Computed values

We ran PBEsol on the (100) surface of TaNbN2 (Imm2) (7.2 Å film) and found that its nearest-neighbor distance averaged over all atoms is 2.095 angstrom, its vertical distance between the film's topmost and bottommost nuclei is 5.748 angstrom and its min. internuclear distance is 1.975 angstrom. When the (10-10) D019 MoCo3 surface (8.8 Å thick film) is calculated with PBE, the nearest-neighbor distance averaged over all atoms is 2.456 angstrom, the vertical distance between the film's topmost and bottommost nuclei is 7.144 angstrom and the min. internuclear distance is 2.434 angstrom. We ran PBEsol on the (100) tetragonal LaSi2TaO8 surface (I-4m2) (10.3 Å thick film) and found that its nearest-neighbor distance averaged over all atoms is 1.739 angstrom, its vertical distance between the film's topmost and bottommost nuclei is 9.273 angstrom and its min. internuclear distance is 1.598 angstrom. We ran PBEsol on the (10-10) hexagonal Mg2PtSi surface (P6_3/mmc) (3.7 Å thick film) and found that its nearest-neighbor distance averaged over all atoms is 2.391 angstrom, its vertical distance between the film's topmost and bottommost nuclei is 2.731 angstrom and its min. internuclear distance is 2.175 angstrom.